DFT results

Within vdW-DF3-opt1, Hg₂Sn₂SeTe₃ (C2/m) (remark: doubtful: it includes the strain energy of another functional's geometry) is found to have a formation energy per atom of -0.2 eV per atom.